Formula, Symmetry, Theory, Remark, Calculated band gap [eV]
trigonal BeCd5Te6, "P3m1, trigonal", HSE06, -, 1.69
trigonal PbSn2Se2Te, "P3m1, trigonal", HSE06, doubtful: the cell may not be fully relaxed, 0.25